The neutral platinum vacancy (V_Pt) (site 1 of 2) in Pt2Ni12Si7 in P-6, no. 174 (supercell of 42 atoms) was studied in HSE06, where its density of states within about 0.4 eV of the Fermi energy equals 0.277 states/eV per atom.
Chromium substituting for molybdenum (Cr_Mo) (site 1 of 4) in TaMo4CN4 in P3m1, no. 156 (x_Cr = 6.25%) was studied in r²SCAN, where its density of states within about 0.4 eV of the Fermi energy equals 0.374 states/eV per atom, its spin polarization near E_F equals 9.65 %, its net magnetic moment of the simulation cell (spin only) equals 2.418 Bohr magnetons and its maximum site-projected spin moment equals 2.772 Bohr magnetons.
Within GGA-PBEsol, a (110) slab of CrFeCoGa in F-43m, no. 216 (8.0-Å-thick slab) (remark: doubtful) is found to have a density of states within about 0.2 eV of the Fermi energy of 1.147 states/eV per atom, a spin polarization near E_F of 49.65 % and a maximum site-projected spin moment of 2.082 Bohr magnetons.
CaV2O6 in C2/m, no. 12 was studied in r²SCAN, where its computed maximum gap around the Fermi energy equals 3.201 eV and its computed E_LUMO − E_HOMO equals 3.201 eV.
Within LDA, a (11-20) slab of Zr3TiAs4 in P3m1, no. 156 (9.3-Å-thick slab) is found to have a density of states within about 0.2 eV of the Fermi energy of 0.633 states/eV per atom.
Within HSE06, the (110) surface of Ti2TaBi in P4/mmm (9.8 Å film) is found to have a computed band gap of 0.0 eV.
Within HSE06, Ag2AuVSe4 in P-42m, no. 111 (remark: doubtful: the cell and its end members may not have kept one structure) is found to have an E_mix (ref. Au3VSe4 and Ag3VSe4, both P-43m) of -0.704 meV atom⁻¹.
A (001) film of PaCl4 (about 8 Å thick, with F for the outermost Cl) was studied in r²SCAN, where its net magnetic moment μ equals 0.2 Bohr magnetons per atom.